Calculated properties

## reaction MoO2(acac)2(g) + 1/3 (CH3)2NNH2(g) → Mo(s) + 1/3 CH3NCH2(g) + 11/3 CH3CHO(g) + 1/3 HCN(g) + 7/3 CO(g), acac: acetylacetonate
optB88-vdW//rev-vdW-DF2 results
remark: this method missed its lab check, putting depositions too far uphill
electronic reaction energy: 6.55 eV
reaction free energy with each gas at 1 bar (200 °C): 1.77 eV
reaction free energy with each gas at 1 bar (300 °C): 0.88 eV
reaction free energy with each gas at 1 bar (400 °C): 0.00 eV

## P on S's site beside a vacancy of S in the same plane in free-standing monolayer 2H-MoS2
r2SCAN+rVV10 results
remark: a lower bound, as the guest's own compounds aren't counted; not checked against measurements
formation energy when neutral (Mo-rich, with P from black P): 2.13 eV
formation energy when neutral (S-rich, with P from black P): 4.90 eV

## CF₃COOH adsorbed on α-cristobalite SiO₂(101) with a mixed termination of 2.4 trimethylsiloxy and 2.4 OH nm⁻², undissociated, 0.61 molecules/nm²
r2SCAN+rVV10 results
remark: distant slab atoms move, so it may depend on the cell's size; one of several forms of this termination; at best metastable, as a reacted form is lower in r2SCAN+rVV10
deformation energy of the surface: 0.21 eV
deformation energy of the adsorbate: 0.06 eV
interaction energy of the deformed adsorbate and surface: -1.15 eV
nonlocal dispersion term of the adsorption energy: -0.33 eV

## CFO* → CF* + O* on Cu(111)
r2SCAN+rVV10//rev-vdW-DF2 results
remark: not checked against measurements
reaction energy (each species adsorbed separately): 1.16 eV

## non-crystalline Ga₂O₃, Ga atom (bonded to 4 O; 2.54 Å from the defect) at an O vacancy holding two H (charge +2; as one H on metal and a hydroxyl; the missing O was bonded to 3 Ga; nearest metals Ga at 1.8 Å, Ga at 1.9 Å, Ga at 2.4 Å, Ga at 3.1 Å and Ga at 3.5 Å)
LAK on r2SCAN geometries results
remark: such values missed their lab check; a learned potential made the glass
quadrupole coupling C_Q of ⁷¹Ga: 8.0 MHz

## GaN, Sc substitutional on Ga, neutral charge state
DFT-PBEsol results
remark: from a small supercell, whose images affect the defect strongly
on-site force constant of Sc (softest direction): 17.7 eV/Å²
on-site force constant of Sc (intermediate direction): 20.7 eV/Å²
on-site force constant of Sc (stiffest direction): 20.7 eV/Å²

## α-Al2O3 (R-3c), interstitial C, net spin 0 μB at charge +2 and 1 μB at charge +1, in a metastable form at charge +2
HISS results
remark: the same atoms are lower as another defect; one charge is never the lowest (negative U); such values missed their lab check
relaxation energy (charge +2, from the geometry of charge +1): 2.06 eV
Huang Rhys factor (charge +2, from the geometry of charge +1): 24
effective phonon energy (charge +2, along the +2/+1 configuration coordinate): 83 meV
effective phonon energy (charge +1, along the +2/+1 configuration coordinate): 59 meV

## In-Ga-Zn oxide (amorphous, 5:1:6 metal atomic ratio), Ga atom (bonded to 4 O; 2.41 Å from the defect) at interstitial H (charge -1; as H on metal; nearest metals Ga at 1.6 Å, Ga at 2.4 Å, Zn at 2.4 Å, Zn at 2.9 Å and In at 3.2 Å)
DFT-r2SCAN results
remark: such values missed their lab check; a learned potential made the glass; usually not the lowest form at this charge
quadrupole coupling C_Q of ⁷¹Ga: -17.9 MHz
field-gradient asymmetry η: 0.89